First-principles data

At the PBEsol ΔSCF on r2SCAN+rVV10 geometries level, a surface Y atom (bonded to 5 O, and to Cl of the adsorbate; 0.9 Å below the adsorbate-free surface's top heavy atom; one of 3 alike) beside reacted HCl (split into Cl (on Y) and H (on O)) on clean (111) facet of bixbyite-structured Y2O3 (at a coverage of 0.52/nm²) (remark: its lab check passed, but had no case like this; other products may be lower; less sure for a transition metal in a compound) shows an Y 3d5/2 CLS relative to the substrate component of 0.30 eV.